First-principles data

Task: estimate the RPBE//r2SCAN+rVV10 result for the reaction O-Zr(NEt2)3* + H2O → O-Zr(NEt2)2(OH)* + HNEt2 (co-reactant's ligand exchange; following O-H* + Zr(NEt2)4 → O-Zr(NEt2)3* + HNEt2; the grafted Zr is bonded to two O of the surface) on hydroxylated monoclinic ZrO2(-111), with 4.5 bridging OH per nm² (1.33 nm² cell) (remark: not checked against measurements; includes a rearrangement after desorption; other bonds change too).
Answer: volatile by-product desorption energy -1.83 eV

Q: What does HSE06-D3(BJ)//r2SCAN+rVV10 give for the etch step *Zn + *SH + HI(g) → *Zn-I + H2S(g) (HI turning SH into H2S) on zb-ZnS(110) with 1 ML H2S (one per top Zn), a third of the H2S dissociated to SH + H (1.22 nm² cell) (remark: not checked against measurements; includes a rearrangement after desorption)?
A: The ΔE_des of the gaseous product is -0.46 eV.